Relaxed structures from a DFT study of the reaction O-H* + SiH3(NiPr2) → O-SiH3* + HNiPr2 (first ligand exchange) on amorphous Al2O3 with 7.2 OH per nm²

They can include metastable forms and reference structures, such as a clean host or a free molecule. Learned potentials proposed many of the starting structures, and made any amorphous part.

A slab (Al36C6H31NO61Si), relaxed in r2SCAN+rVV10 with the first 52 atoms held:
136
Lattice="10.3634 0 0 -0.0736 10.699 0 0 0 30" pbc="T T F"
H 0.559 4.656 6
H 9.607 0.713 6.199
H 5.632 10.403 6.731
O 0.467 5.129 6.829
O 9.748 10.666 6.761
H 9.216 6.821 7.071
O 5.081 10.394 7.52
H 5.85 3.325 7.611
H 1.074 0.032 7.696
O 8.667 6.339 7.703
O 9.895 2.857 7.856
O 7.309 9.059 7.923
O 7.394 1.112 8.008
O 5.21 2.731 8.013
O 2.407 3.369 8.13
Al 9.449 4.684 8.081
Al 1.776 5.05 8.104
O 2.843 6.349 8.106
Al 8.641 10.293 8.097
O 1.708 0.529 8.281
Al 1.059 2.227 8.485
Al 5.694 1.061 8.626
O 7.882 4.029 8.639
O 9.609 8.793 8.656
Al 8.473 2.212 8.85
Al 5.698 9.097 8.78
Al 8.071 7.672 8.858
O 3.776 9.044 9.201
Al 3.864 3.176 9.336
O 0.419 4.942 9.326
O 9.387 0.712 9.424
Al 3.141 7.388 9.432
O 4.031 1.361 9.509
O 6.329 7.542 9.528
Al 2.936 10.63 9.5
O 5.972 10.427 9.972
Al 6.879 4.149 10.114
O 0.801 2.328 10.245
O 5.134 4.168 10.174
Al 10.305 8.272 10.16
O 1.593 7.613 10.329
O 9.011 7.104 10.36
O 7.605 2.534 10.503
O 2.728 4.054 10.619
Al 0.226 0.58 10.739
O 4.096 6.629 10.674
Al 0.954 4.024 10.781
O 1.936 10.629 10.955
O 7.274 5.504 11.122
Al 5.875 6.843 11.183
O 9.971 9.604 11.252
Al 4.009 4.947 11.604
Al 5.887 10.114 11.639
Al 8.893 5.936 11.702
O 10.057 4.549 11.953
Al 8.011 1.815 12.087
Al 1.987 7.266 12.085
O 9.74 1.327 12.21
O 6.376 8.446 12.196
O 4.386 10.525 12.494
O 6.883 0.549 12.576
O 2.479 5.649 12.572
O 5.233 5.975 12.623
O 0.264 7.416 12.658
Al 2.551 10.395 12.689
O 4.51 3.57 12.76
Al 10.096 9.119 12.898
O 2.727 8.533 13.07
O 7.624 3.122 13.172
O 2.309 1.424 13.324
O 8.613 5.926 13.513
O 0.874 10.227 13.537
Al 0.391 1.207 13.713
Al 3.492 2.59 13.822
Al 6.008 3.338 13.772
Al 9.682 4.362 13.809
Al 7.066 8.506 13.88
Al 5.357 0.234 14.026
O 8.818 8.61 13.965
O 0.316 2.92 14.323
Al 2.273 5.353 14.316
Al 5.124 6.146 14.327
O 5.073 1.911 14.473
O 0.554 5.516 14.54
Al 9.952 7.036 14.462
H 1.246 3.246 14.652
O 2.648 3.742 14.811
O 6.488 7.145 14.813
O 6.622 9.994 14.788
O 9.396 0.931 14.929
O 6.037 4.714 14.913
O 3.487 6.575 14.887
Al 2.84 8.342 14.944
O 3.894 9.981 14.904
Al 7.636 5.622 15.096
O 0.967 8.053 15.179
O 8.654 4.131 15.326
Al 8.028 10.68 15.674
Al 9.119 2.503 15.88
O 8.852 6.729 15.947
H 3.901 10.102 15.868
H 0.738 8.519 15.992
O 7.586 1.566 16.385
H 8.569 7.573 16.354
H 4.337 1.542 16.631
O 3.008 8.626 16.703
O 8.514 9.422 16.779
H 6.989 1.794 17.155
O 10.076 2.533 17.311
H 2.809 7.898 17.291
H 0.284 3.281 17.481
H 5.032 3.629 17.462
H 7.525 4.201 17.526
H 3.163 0.653 17.632
C 3.87 1.485 17.617
H 5.868 10.366 17.599
H 6.359 5.529 17.729
H 8.808 9.683 17.654
H 3.295 2.4 17.759
C 6.757 4.615 18.181
C 5.6 3.644 18.396
N 6.059 2.237 18.608
H 4.552 9.823 18.629
C 5.383 10.526 18.566
C 4.928 1.252 18.689
H 7.24 4.903 19.115
H 4.384 5.176 19.31
H 6.102 10.268 19.346
H 8.215 0.864 19.359
C 4.697 4.151 19.518
H 3.798 3.545 19.636
H 4.447 1.346 19.674
Si 7.293 1.923 19.83
H 8.07 3.144 20.114
H 5.236 4.154 20.47
H 6.658 1.449 21.092

A slab (Al36C6H31NO61Si), relaxed in r2SCAN+rVV10 with the first 52 atoms held:
136
Lattice="10.3634 0 0 -0.0736 10.699 0 0 0 30" pbc="T T F"
H 0.559 4.656 6
H 9.607 0.713 6.199
H 5.632 10.403 6.731
O 0.467 5.129 6.829
O 9.748 10.666 6.761
H 9.216 6.821 7.071
O 5.081 10.394 7.52
H 5.85 3.325 7.611
H 1.074 0.032 7.696
O 8.667 6.339 7.703
O 9.895 2.857 7.856
O 7.309 9.059 7.923
O 7.394 1.112 8.008
O 5.21 2.731 8.013
O 2.407 3.369 8.13
Al 9.449 4.684 8.081
Al 1.776 5.05 8.104
O 2.843 6.349 8.106
Al 8.641 10.293 8.097
O 1.708 0.529 8.281
Al 1.059 2.227 8.485
Al 5.694 1.061 8.626
O 7.882 4.029 8.639
O 9.609 8.793 8.656
Al 8.473 2.212 8.85
Al 5.698 9.097 8.78
Al 8.071 7.672 8.858
O 3.776 9.044 9.201
Al 3.864 3.176 9.336
O 0.419 4.942 9.326
O 9.387 0.712 9.424
Al 3.141 7.388 9.432
O 4.031 1.361 9.509
O 6.329 7.542 9.528
Al 2.936 10.63 9.5
O 5.972 10.427 9.972
Al 6.879 4.149 10.114
O 0.801 2.328 10.245
O 5.134 4.168 10.174
Al 10.305 8.272 10.16
O 1.593 7.613 10.329
O 9.011 7.104 10.36
O 7.605 2.534 10.503
O 2.728 4.054 10.619
Al 0.226 0.58 10.739
O 4.096 6.629 10.674
Al 0.954 4.024 10.781
O 1.936 10.629 10.955
O 7.274 5.504 11.122
Al 5.875 6.843 11.183
O 9.971 9.604 11.252
Al 4.009 4.947 11.604
Al 5.885 10.121 11.642
Al 8.892 5.934 11.7
O 10.053 4.547 11.949
Al 8.015 1.816 12.088
Al 1.989 7.266 12.082
O 9.742 1.324 12.21
O 6.372 8.451 12.197
O 4.387 10.532 12.503
O 6.885 0.554 12.577
O 2.477 5.648 12.569
O 5.234 5.973 12.62
O 0.267 7.417 12.659
Al 2.551 10.397 12.689
O 4.513 3.568 12.77
Al 10.094 9.12 12.897
O 2.733 8.533 13.063
O 7.636 3.124 13.179
O 2.311 1.423 13.33
O 8.61 5.923 13.511
O 0.876 10.224 13.533
Al 0.392 1.202 13.715
Al 3.494 2.587 13.834
Al 6.015 3.335 13.779
Al 9.667 4.353 13.805
Al 7.066 8.514 13.879
Al 5.348 0.234 14.043
O 8.816 8.604 13.956
O 0.305 2.916 14.318
Al 2.266 5.352 14.311
Al 5.129 6.147 14.322
O 5.076 1.912 14.496
O 0.545 5.507 14.534
Al 9.954 7.033 14.454
H 1.238 3.247 14.643
O 2.629 3.739 14.805
O 6.487 7.151 14.811
O 6.626 10.001 14.795
O 9.398 0.924 14.93
O 6.049 4.721 14.907
O 3.49 6.567 14.879
Al 2.842 8.334 14.931
O 3.888 9.979 14.913
Al 7.641 5.628 15.094
O 0.976 8.041 15.166
O 8.653 4.133 15.343
Al 8.032 10.684 15.687
Al 9.145 2.504 15.881
O 8.854 6.736 15.946
H 3.897 10.075 15.881
H 0.827 8.37 16.06
H 8.567 7.585 16.341
O 7.631 1.565 16.433
O 2.983 8.591 16.697
H 4.612 3.668 16.817
O 8.483 9.416 16.794
H 3.635 1.502 17.211
H 6.975 1.785 17.16
H 5.668 10.404 17.243
O 10.176 2.516 17.263
H 2.999 7.821 17.264
H 0.405 3.254 17.405
H 7.412 4.184 17.635
H 8.998 9.661 17.564
Si 4.355 2.634 17.83
H 5.869 4.859 18.186
H 4.188 10.332 18.211
C 5.276 10.334 18.259
N 5.893 2.075 18.505
C 6.8 4.397 18.515
H 5.584 9.362 18.647
H 3.498 3.221 18.903
H 8.598 2.344 19.069
H 7.334 5.126 19.126
C 5.902 0.731 19.16
H 6.957 0.496 19.326
C 6.582 3.124 19.33
C 7.928 2.655 19.874
H 5.935 3.381 20.183
H 4.12 0.945 20.372
H 8.402 3.496 20.384
C 5.18 0.712 20.505
H 7.837 1.849 20.602
H 5.175 10.417 20.95
H 5.598 1.427 21.214

A slab (Al36C6H31NO61Si), relaxed in r2SCAN+rVV10 with the first 52 atoms held:
136
Lattice="10.3634 0 0 -0.0736 10.699 0 0 0 30" pbc="T T F"
H 0.559 4.656 6
H 9.607 0.713 6.199
H 5.632 10.403 6.731
O 0.467 5.129 6.829
O 9.748 10.666 6.761
H 9.216 6.821 7.071
O 5.081 10.394 7.52
H 5.85 3.325 7.611
H 1.074 0.032 7.696
O 8.667 6.339 7.703
O 9.895 2.857 7.856
O 7.309 9.059 7.923
O 7.394 1.112 8.008
O 5.21 2.731 8.013
O 2.407 3.369 8.13
Al 9.449 4.684 8.081
Al 1.776 5.05 8.104
O 2.843 6.349 8.106
Al 8.641 10.293 8.097
O 1.708 0.529 8.281
Al 1.059 2.227 8.485
Al 5.694 1.061 8.626
O 7.882 4.029 8.639
O 9.609 8.793 8.656
Al 8.473 2.212 8.85
Al 5.698 9.097 8.78
Al 8.071 7.672 8.858
O 3.776 9.044 9.201
Al 3.864 3.176 9.336
O 0.419 4.942 9.326
O 9.387 0.712 9.424
Al 3.141 7.388 9.432
O 4.031 1.361 9.509
O 6.329 7.542 9.528
Al 2.936 10.63 9.5
O 5.972 10.427 9.972
Al 6.879 4.149 10.114
O 0.801 2.328 10.245
O 5.134 4.168 10.174
Al 10.305 8.272 10.16
O 1.593 7.613 10.329
O 9.011 7.104 10.36
O 7.605 2.534 10.503
O 2.728 4.054 10.619
Al 0.226 0.58 10.739
O 4.096 6.629 10.674
Al 0.954 4.024 10.781
O 1.936 10.629 10.955
O 7.274 5.504 11.122
Al 5.875 6.843 11.183
O 9.971 9.604 11.252
Al 4.009 4.947 11.604
Al 5.888 10.121 11.641
Al 8.892 5.934 11.7
O 10.053 4.549 11.949
Al 8.017 1.816 12.088
Al 1.989 7.267 12.083
O 9.742 1.323 12.209
O 6.373 8.45 12.195
O 4.388 10.53 12.499
O 6.887 0.554 12.577
O 2.477 5.649 12.569
O 5.235 5.973 12.622
O 0.268 7.419 12.662
Al 2.552 10.395 12.69
O 4.515 3.571 12.766
Al 10.092 9.121 12.897
O 2.735 8.532 13.065
O 7.642 3.129 13.179
O 2.311 1.422 13.326
O 8.61 5.923 13.512
O 0.875 10.222 13.535
Al 0.39 1.2 13.715
Al 3.495 2.586 13.827
Al 6.017 3.338 13.774
Al 9.664 4.354 13.805
Al 7.063 8.509 13.877
Al 5.346 0.234 14.038
O 8.814 8.605 13.958
O 0.3 2.915 14.309
Al 2.264 5.351 14.311
Al 5.128 6.141 14.326
O 5.083 1.915 14.482
O 0.544 5.507 14.535
Al 9.957 7.035 14.457
H 1.232 3.244 14.639
O 2.627 3.736 14.798
O 6.487 7.146 14.811
O 6.616 9.994 14.791
O 9.389 0.921 14.925
O 6.049 4.716 14.915
O 3.49 6.564 14.881
Al 2.847 8.334 14.934
O 3.881 9.986 14.905
Al 7.642 5.628 15.094
O 0.981 8.039 15.174
O 8.654 4.136 15.352
Al 8.021 10.68 15.676
Al 9.137 2.501 15.873
O 8.853 6.74 15.946
H 3.884 10.09 15.873
H 0.829 8.369 16.069
H 8.564 7.591 16.338
O 7.607 1.567 16.408
O 3.007 8.598 16.697
H 3.744 1.453 16.798
O 8.467 9.422 16.795
H 4.347 3.808 17.011
H 6.891 1.793 17.066
O 10.203 2.466 17.226
H 3.024 7.833 17.271
H 0.38 3.228 17.432
H 5.654 10.374 17.407
H 8.984 9.671 17.563
Si 4.176 2.524 17.718
H 6.646 3.984 17.971
N 5.758 2.167 18.4
H 4.198 10.435 18.41
C 5.29 10.425 18.435
H 3.107 2.67 18.746
H 8.473 2.497 18.835
C 6.475 3.395 18.883
H 5.593 9.501 18.928
C 5.939 0.92 19.188
H 7.02 0.762 19.271
H 4.706 4.583 19.386
C 7.838 3.093 19.49
H 8.355 4.04 19.657
C 5.655 4.274 19.831
H 6.217 5.181 20.062
H 7.75 2.596 20.458
C 5.352 0.97 20.599
H 4.283 1.194 20.564
H 5.436 3.765 20.769
H 5.476 -0.001 21.085
H 5.837 1.718 21.222

A slab (Al36C6H31NO61Si), relaxed in r2SCAN+rVV10 with the first 52 atoms held:
136
Lattice="10.3634 0 0 -0.0736 10.699 0 0 0 30" pbc="T T F"
H 0.559 4.656 6
H 9.607 0.713 6.198
H 5.632 10.403 6.731
O 0.467 5.129 6.828
O 9.748 10.666 6.761
H 9.216 6.821 7.071
O 5.081 10.394 7.52
H 5.85 3.325 7.611
H 1.074 0.032 7.696
O 8.667 6.339 7.703
O 9.895 2.857 7.856
O 7.309 9.059 7.923
O 7.394 1.112 8.008
O 5.21 2.731 8.013
O 2.407 3.369 8.13
Al 9.449 4.684 8.081
Al 1.776 5.05 8.104
O 2.843 6.349 8.106
Al 8.641 10.293 8.097
O 1.708 0.529 8.281
Al 1.059 2.227 8.485
Al 5.694 1.061 8.626
O 7.882 4.029 8.639
O 9.609 8.793 8.656
Al 8.473 2.212 8.85
Al 5.698 9.097 8.78
Al 8.071 7.672 8.858
O 3.776 9.044 9.201
Al 3.864 3.176 9.336
O 0.419 4.942 9.326
O 9.387 0.712 9.424
Al 3.141 7.388 9.432
O 4.031 1.361 9.509
O 6.329 7.542 9.528
Al 2.936 10.63 9.5
O 5.972 10.427 9.972
Al 6.879 4.149 10.114
O 0.801 2.328 10.245
O 5.134 4.168 10.174
Al 10.305 8.272 10.16
O 1.593 7.613 10.329
O 9.011 7.104 10.36
O 7.605 2.534 10.503
O 2.728 4.054 10.619
Al 0.226 0.58 10.739
O 4.096 6.629 10.674
Al 0.954 4.024 10.782
O 1.936 10.629 10.955
O 7.274 5.504 11.122
Al 5.875 6.843 11.183
O 9.971 9.604 11.252
Al 4.009 4.947 11.604
Al 5.885 10.114 11.639
Al 8.893 5.937 11.703
O 10.055 4.549 11.951
Al 8.011 1.814 12.088
Al 1.985 7.263 12.082
O 9.739 1.325 12.211
O 6.375 8.45 12.204
O 4.388 10.53 12.496
O 6.881 0.55 12.581
O 2.479 5.647 12.572
O 5.232 5.975 12.621
O 0.26 7.41 12.651
Al 2.553 10.397 12.689
O 4.509 3.566 12.757
Al 10.098 9.115 12.897
O 2.724 8.534 13.065
O 7.626 3.125 13.168
O 2.312 1.423 13.328
O 8.611 5.921 13.515
O 0.873 10.226 13.538
Al 0.392 1.207 13.712
Al 3.495 2.589 13.828
Al 6.008 3.342 13.764
Al 9.678 4.358 13.806
Al 7.068 8.517 13.89
Al 5.367 0.24 14.028
O 8.818 8.605 13.961
O 0.322 2.922 14.309
Al 2.273 5.351 14.315
Al 5.126 6.154 14.324
O 5.078 1.915 14.483
O 0.553 5.513 14.537
Al 9.948 7.03 14.458
H 1.248 3.246 14.646
O 2.654 3.744 14.815
O 6.487 7.151 14.817
O 6.637 10.011 14.808
O 9.396 0.942 14.932
O 6.039 4.719 14.899
O 3.486 6.578 14.882
Al 2.833 8.341 14.935
O 3.899 9.981 14.897
Al 7.636 5.617 15.1
O 0.959 8.05 15.168
O 8.658 4.123 15.331
Al 8.047 10.687 15.7
Al 9.167 2.511 15.9
O 8.852 6.723 15.947
H 3.89 10.112 15.859
H 0.716 8.548 15.958
H 8.578 7.567 16.357
O 7.663 1.562 16.482
O 2.989 8.635 16.689
H 5.026 1.23 16.817
O 8.569 9.413 16.772
H 4.892 3.481 17.142
H 7.086 1.79 17.255
O 10.214 2.543 17.263
H 2.734 7.94 17.295
H 0.369 3.326 17.441
H 7.316 4.09 17.365
H 6.221 5.467 17.637
H 8.934 9.661 17.623
H 2.911 0.331 17.793
H 2.963 2.091 17.78
H 4.813 9.656 17.762
C 4.914 1.108 17.903
C 6.551 4.497 18.025
C 5.346 3.566 18.137
H 6.429 10.308 18.079
C 3.421 1.202 18.214
C 5.366 10.431 18.296
N 5.763 2.181 18.502
H 4.006 5.16 18.71
H 7.01 4.68 18.997
C 4.33 4.191 19.097
H 3.449 3.57 19.24
H 3.241 1.201 19.292
H 5.213 10.242 19.363
H 7.488 0.884 20.054
Si 6.414 1.903 20.102
H 4.788 4.367 20.074
H 6.991 3.174 20.589
H 5.397 1.453 21.093

A slab (Al36H16O61Si), relaxed in r2SCAN+rVV10 with the first 52 atoms held:
114
Lattice="10.3634 0 0 -0.0736 10.699 0 0 0 30" pbc="T T F"
H 0.559 4.656 6
H 9.607 0.713 6.199
H 5.632 10.403 6.731
O 0.467 5.129 6.829
O 9.748 10.666 6.761
H 9.216 6.821 7.071
O 5.081 10.394 7.52
H 5.85 3.325 7.611
H 1.074 0.032 7.696
O 8.667 6.339 7.703
O 9.895 2.857 7.856
O 7.309 9.059 7.923
O 7.394 1.112 8.008
O 5.21 2.731 8.013
O 2.407 3.369 8.13
Al 9.449 4.684 8.081
Al 1.776 5.05 8.104
O 2.843 6.349 8.106
Al 8.641 10.293 8.097
O 1.708 0.529 8.281
Al 1.059 2.227 8.485
Al 5.694 1.061 8.626
O 7.882 4.029 8.639
O 9.609 8.793 8.656
Al 8.473 2.212 8.85
Al 5.698 9.097 8.78
Al 8.071 7.672 8.858
O 3.776 9.044 9.201
Al 3.864 3.176 9.336
O 0.419 4.942 9.326
O 9.387 0.712 9.424
Al 3.141 7.388 9.432
O 4.031 1.361 9.509
O 6.329 7.542 9.528
Al 2.936 10.63 9.5
O 5.972 10.427 9.972
Al 6.879 4.149 10.114
O 0.801 2.328 10.245
O 5.134 4.168 10.174
Al 10.305 8.272 10.16
O 1.593 7.613 10.329
O 9.011 7.104 10.36
O 7.605 2.534 10.503
O 2.728 4.054 10.619
Al 0.226 0.58 10.739
O 4.096 6.629 10.674
Al 0.954 4.024 10.781
O 1.936 10.629 10.955
O 7.274 5.504 11.122
Al 5.875 6.843 11.183
O 9.971 9.604 11.252
Al 4.009 4.947 11.604
Al 5.89 10.124 11.642
Al 8.891 5.935 11.701
O 10.055 4.548 11.953
Al 8.018 1.818 12.089
Al 1.987 7.266 12.084
O 9.747 1.329 12.21
O 6.37 8.449 12.192
O 4.389 10.535 12.498
O 6.894 0.552 12.576
O 2.477 5.649 12.571
O 5.236 5.97 12.621
O 0.266 7.423 12.664
Al 2.553 10.394 12.686
O 4.51 3.57 12.775
Al 10.093 9.125 12.897
O 2.737 8.53 13.062
O 7.635 3.119 13.19
O 2.305 1.432 13.303
O 8.608 5.924 13.512
O 0.883 10.221 13.53
Al 0.409 1.202 13.707
Al 3.486 2.586 13.833
Al 6.01 3.334 13.783
Al 9.674 4.368 13.808
Al 7.059 8.508 13.872
Al 5.333 0.232 14.045
O 8.81 8.618 13.956
O 0.291 2.911 14.345
Al 2.264 5.356 14.317
Al 5.127 6.141 14.326
O 5.067 1.912 14.502
O 0.544 5.516 14.53
Al 9.956 7.043 14.462
H 1.246 3.253 14.664
O 2.602 3.731 14.794
O 6.486 7.147 14.806
O 6.609 9.993 14.788
O 9.395 0.906 14.909
O 6.047 4.715 14.92
O 3.491 6.567 14.883
Al 2.843 8.337 14.934
O 3.868 9.996 14.899
Al 7.641 5.632 15.098
O 0.981 8.045 15.176
O 8.659 4.141 15.354
Al 8.032 10.657 15.651
Al 9.181 2.514 15.82
O 8.85 6.749 15.939
H 3.851 10.086 15.869
H 0.852 8.343 16.086
H 1.836 1.035 16.27
H 8.563 7.594 16.344
O 7.623 1.582 16.35
O 2.995 8.627 16.691
O 8.467 9.427 16.793
H 6.944 1.832 16.977
O 10.243 2.434 17.181
H 3.059 7.891 17.298
Si 1.071 1.402 17.509
H 9.064 9.659 17.508
H 0.549 0.112 18.06
H 2.03 1.961 18.492

A slab (Al36H16O61Si), relaxed in r2SCAN+rVV10 with the first 52 atoms held:
114
Lattice="10.3634 0 0 -0.0736 10.699 0 0 0 30" pbc="T T F"
H 0.559 4.656 6
H 9.607 0.713 6.199
H 5.632 10.403 6.731
O 0.467 5.129 6.829
O 9.748 10.666 6.761
H 9.216 6.821 7.071
O 5.081 10.394 7.52
H 5.85 3.325 7.611
H 1.074 0.032 7.696
O 8.667 6.339 7.703
O 9.895 2.857 7.856
O 7.309 9.059 7.923
O 7.394 1.112 8.008
O 5.21 2.731 8.013
O 2.407 3.369 8.13
Al 9.449 4.684 8.081
Al 1.776 5.05 8.104
O 2.843 6.349 8.106
Al 8.641 10.293 8.097
O 1.708 0.529 8.281
Al 1.059 2.227 8.485
Al 5.694 1.061 8.626
O 7.882 4.029 8.639
O 9.609 8.793 8.656
Al 8.473 2.212 8.85
Al 5.698 9.097 8.78
Al 8.071 7.672 8.858
O 3.776 9.044 9.201
Al 3.864 3.176 9.336
O 0.419 4.942 9.326
O 9.387 0.712 9.424
Al 3.141 7.388 9.432
O 4.031 1.361 9.509
O 6.329 7.542 9.528
Al 2.936 10.63 9.5
O 5.972 10.427 9.972
Al 6.879 4.149 10.114
O 0.801 2.328 10.245
O 5.134 4.168 10.174
Al 10.305 8.272 10.16
O 1.593 7.613 10.329
O 9.011 7.104 10.36
O 7.605 2.534 10.503
O 2.728 4.054 10.619
Al 0.226 0.58 10.739
O 4.096 6.629 10.674
Al 0.954 4.024 10.781
O 1.936 10.629 10.955
O 7.274 5.504 11.122
Al 5.875 6.843 11.183
O 9.971 9.604 11.252
Al 4.009 4.947 11.604
Al 5.888 10.122 11.642
Al 8.891 5.935 11.7
O 10.051 4.546 11.948
Al 8.016 1.817 12.087
Al 1.988 7.265 12.084
O 9.744 1.326 12.213
O 6.372 8.451 12.195
O 4.39 10.535 12.503
O 6.891 0.552 12.576
O 2.478 5.648 12.572
O 5.236 5.97 12.62
O 0.265 7.421 12.661
Al 2.554 10.391 12.688
O 4.513 3.567 12.77
Al 10.094 9.122 12.896
O 2.736 8.531 13.064
O 7.634 3.123 13.179
O 2.31 1.422 13.325
O 8.608 5.927 13.508
O 0.88 10.221 13.53
Al 0.405 1.202 13.708
Al 3.495 2.583 13.831
Al 6.013 3.337 13.779
Al 9.669 4.362 13.801
Al 7.064 8.511 13.877
Al 5.347 0.233 14.047
O 8.815 8.619 13.963
O 0.298 2.914 14.334
Al 2.263 5.353 14.319
Al 5.129 6.143 14.325
O 5.077 1.913 14.5
O 0.543 5.51 14.52
Al 9.958 7.036 14.46
H 1.254 3.254 14.644
O 2.606 3.727 14.789
O 6.488 7.148 14.806
O 6.63 10.002 14.793
O 9.424 0.914 14.941
O 6.047 4.716 14.916
O 3.492 6.563 14.879
Al 2.848 8.33 14.935
O 3.894 9.982 14.91
Al 7.641 5.629 15.093
O 0.983 8.038 15.173
O 8.653 4.135 15.338
Al 8.056 10.656 15.666
Al 9.201 2.521 15.845
O 8.853 6.737 15.939
H 3.898 10.048 15.883
H 0.842 8.344 16.078
H 8.572 7.58 16.35
O 7.657 1.57 16.391
O 3.005 8.609 16.69
O 8.491 9.409 16.792
H 6.959 1.827 16.992
O 10.223 2.577 17.218
H 3.013 7.865 17.291
H 1.207 4.769 17.437
H 8.947 9.643 17.601
H 2.284 2.696 18.022
Si 0.98 3.414 18.022
H 0.572 3.605 19.441

A slab (Al36H16O61Si), relaxed in r2SCAN+rVV10 with the first 52 atoms held:
114
Lattice="10.3634 0 0 -0.0736 10.699 0 0 0 30" pbc="T T F"
H 0.559 4.656 6
H 9.607 0.713 6.199
H 5.632 10.403 6.731
O 0.467 5.129 6.829
O 9.748 10.666 6.761
H 9.216 6.821 7.071
O 5.081 10.394 7.52
H 5.85 3.325 7.611
H 1.074 0.032 7.696
O 8.667 6.339 7.703
O 9.895 2.857 7.856
O 7.309 9.059 7.923
O 7.394 1.112 8.008
O 5.21 2.731 8.013
O 2.407 3.369 8.13
Al 9.449 4.684 8.081
Al 1.776 5.05 8.104
O 2.843 6.349 8.106
Al 8.641 10.293 8.097
O 1.708 0.529 8.281
Al 1.059 2.227 8.485
Al 5.694 1.061 8.626
O 7.882 4.029 8.639
O 9.609 8.793 8.656
Al 8.473 2.212 8.85
Al 5.698 9.097 8.78
Al 8.071 7.672 8.858
O 3.776 9.044 9.201
Al 3.864 3.176 9.336
O 0.419 4.942 9.326
O 9.387 0.712 9.424
Al 3.141 7.388 9.432
O 4.031 1.361 9.509
O 6.329 7.542 9.528
Al 2.936 10.63 9.5
O 5.972 10.427 9.972
Al 6.879 4.149 10.114
O 0.801 2.328 10.245
O 5.134 4.168 10.174
Al 10.305 8.272 10.16
O 1.593 7.613 10.329
O 9.011 7.104 10.36
O 7.605 2.534 10.503
O 2.728 4.054 10.619
Al 0.226 0.58 10.739
O 4.096 6.629 10.674
Al 0.954 4.024 10.781
O 1.936 10.629 10.955
O 7.274 5.504 11.122
Al 5.875 6.843 11.183
O 9.971 9.604 11.252
Al 4.009 4.947 11.604
Al 5.887 10.122 11.642
Al 8.891 5.934 11.7
O 10.054 4.546 11.952
Al 8.015 1.816 12.087
Al 1.988 7.267 12.084
O 9.745 1.327 12.213
O 6.372 8.45 12.193
O 4.389 10.536 12.502
O 6.892 0.551 12.575
O 2.476 5.649 12.569
O 5.235 5.97 12.62
O 0.267 7.422 12.664
Al 2.553 10.392 12.688
O 4.514 3.567 12.769
Al 10.093 9.123 12.897
O 2.736 8.532 13.064
O 7.632 3.121 13.18
O 2.308 1.424 13.322
O 8.611 5.928 13.509
O 0.88 10.222 13.53
Al 0.404 1.204 13.71
Al 3.493 2.585 13.828
Al 6.012 3.335 13.781
Al 9.674 4.364 13.807
Al 7.063 8.509 13.874
Al 5.344 0.233 14.046
O 8.814 8.622 13.963
O 0.297 2.913 14.347
Al 2.265 5.354 14.314
Al 5.128 6.142 14.325
O 5.072 1.912 14.499
O 0.545 5.512 14.533
Al 9.958 7.04 14.463
H 1.255 3.253 14.657
O 2.606 3.73 14.783
O 6.487 7.147 14.804
O 6.623 9.997 14.789
O 9.42 0.912 14.939
O 6.046 4.716 14.916
O 3.491 6.564 14.878
Al 2.847 8.332 14.935
O 3.888 9.985 14.909
Al 7.64 5.63 15.093
O 0.983 8.042 15.175
O 8.652 4.137 15.338
Al 8.049 10.652 15.66
Al 9.187 2.517 15.84
O 8.851 6.74 15.938
H 3.894 10.049 15.881
H 0.844 8.347 16.081
O 7.632 1.568 16.364
H 8.569 7.582 16.352
O 3.006 8.613 16.69
O 8.48 9.411 16.793
H 6.947 1.819 16.983
O 10.174 2.56 17.239
H 3.03 7.873 17.295
H 8.935 9.646 17.603
H 2.079 3.613 17.821
Si 0.653 3.506 18.238
H 0.097 4.888 18.299
H 0.627 2.944 19.615
